First-principles data

Crystal	Symmetry	Method	Shear modulus [GPa]	Young's modulus [GPa]	Poisson ratio	Density [g/cm³]	Hydrostatic bulk modulus [GPa]	Universal anisotropy index
Y8CN3S4	R-3m, rhombohedral	r²SCAN	83.5	204	0.22	5.15	122	0.21
SnRh2Zr2	P4/mbm, tetragonal	r²SCAN	51.5	139	0.35	9.03	158	0.14
Ga2Rh3Mn	P-3m1, trigonal	r²SCAN	94.7	246	0.30	10.2	202	0.09
Ba3Pd4As4	C2/m	r²SCAN	28.6	75.6	0.32	7.26	70.3	0.30